intermetallic IrCu6Ga [Fm-3m] | r²SCAN | average volume per atom: 12 A^3/atom
TiC on 14 monolayers of aluminum nitride on GaN at a strain of −2% with indium in channel monolayer 2 | LDA (remark: planes in order from the GaN) | carrier density per unit area: 21.4 10¹²/cm² | mean barrier height ⟨ΦB⟩: 2.44 eV | minimum nitride-plane buckling Δz_min: 0.58 Å | depth of the confined electron gas: 3.47 Å | energy splitting between quantized subbands: 1.06 eV
BaAuAs (barium gold arsenide) [P63/mmc] | r2SCAN+rVV10 | crystal density: 8.39 g/cm³ | energy relative to competing phases: -154 meV atom⁻¹ | cohesive energy (E_coh): 4.11 eV per atom | DOS at EF: 0.03 per eV per atom
La4C2Br5 [Immm] | r2SCAN+rVV10 | crystal density: 5.43 g/cm³ | energy relative to competing phases: -20 meV atom⁻¹ | cohesive energy (E_coh): 5.31 eV per atom | DOS at EF: 0.18 per eV per atom
ThGe (thorium germanide) [Fm-3m] | r2SCAN+rVV10 | crystal density: 9.04 g/cm³ | energy relative to competing phases: -135 meV atom⁻¹ | cohesive energy (E_coh): 6.15 eV per atom | DOS at EF: 0.24 per eV per atom; vs observed: density = 9.17 g/cm³ (theoretical)
NbRuBi [P4mm] | r2SCAN+rVV10 (remark: the magnetic order is undecided) | largest local moment: 0.26 μB | magnetisation μ0M: 0.02 T | spin polarization ratio at the Fermi energy (absolute value): 29 % | FM stabilisation energy against the most favourable competing order: 1 meV per magnetic atom
intermetallic Pd11Tl5 [I4/mmm] | r²SCAN | average volume per atom: 17 A^3/atom
Cs2S (cesium sulfide) [R-3m] | rev-vdW-DF2 | total magnetic moment per atom: 0.0 μ_B/atom